r²SCAN predicts that P on the C site (P_{C}) (site 4 of 6) in MoSiC2 (space group P3m1) (1 in every 24 substituted) (remark: doubtful: it includes the strain energy of another functional's geometry) has a ΔE_sub of -0.88 eV.
PET-OMat-S (machine-learned potential) predicts that Se on the P site (Se_{P}) in GaP (space group I-4m2) (+2.4% biaxial strain in the (001) plane, 1/16 doping) has a ΔE_sub of -0.07 eV.
SevenNet-l3i5 (machine-learned potential) gives Si substituting for Ga in GaAl3O6 (space group R3) (1 in 4) a ΔE_sub of -0.25 eV.
LDA gives Tl on the Cd site (Tl_{Cd}) in Y2CdS4 (space group I4_1/amd) (1 in every 4 substituted) a ΔE_sub of 0.96 eV.